First-principles data

| compound | space group | system | experiment | method | remark | result |
|---|---|---|---|---|---|---|
| willemite-II Si3N4 | I-43d | +3.38% shear strain between [001] and [110] | Si3N4 (amorphous): electron mass 0.5 m_e (film, approximate value) | PBEsol | - | electron effective mass 0.80 m_e |
| GeO4Sn | - | isolated sheet, -0.8% uniaxial strain along the shortest lattice vector | - | PBEsol | - | electron affinity 5.4 eV |
| HgS2Sn | - | isolated sheet | - | PBE | doubtful | ionization potential 5.4 eV |
| ORb2S3Y2 | Pm, monoclinic | - | - | PBE0@PBE | - | theoretical band gap 4.1 eV |
| Ge2Pd6Si | P-6, hexagonal | - | - | rSCAN | - | density of states within about 0.2 eV of the Fermi level 0.204 states/eV per atom |
| hexagonal La2O3 | - | under biaxial strain of -1% in the (0001) plane | - | PBEsol | - | energy relative to the unstrained cell 2.525 meV/atom; mean in-plane stress, positive in tension -2.456 GPa |
| Ge3Si2Sn | I-4m2, tetragonal | - | - | PBE | - | bulk modulus 63 GPa |
| MnPd9Pt2 | P-3m1, trigonal | - | - | LDA | - | largest spin moment on one atom 3.836 μB |
| FeIrNi2 | Pmm2, orthorhombic | at 6 GPa | - | PBE | - | magnetic moment 1.1 μB/atom |
| CuO2 | Fd-3m, cubic | - | - | PBE | doubtful | formation energy 0.0 eV/atom |
| Al4NiPtRu2 | P4/mmm, tetragonal | - | - | PBEsol | - | density of states within about 0.2 eV of the Fermi level 0.281 states/eV per atom |
| F6NaTiTl | F-43m, cubic | - | - | PBE | - | shear modulus (Hill average) 13.45 GPa; Young's modulus (Hill average) 35.28 GPa; elastic constant C11 52.86 GPa; elastic constant C12 20.31 GPa; elastic constant C44 11.84 GPa |